Q: What does r²SCAN+rVV10 give for BiSiTe3 [R-3, No. 148]?
A: The distance to the next valence band is 0.77 eV.

Q: What does HSE06 give for FePdBr6 [C2/m, No. 12]?
A: The sizes of the largest moments within atomic spheres (Fe) is 3.96 μB and the sizes of the largest moments within atomic spheres (Pd) is 0.43 μB.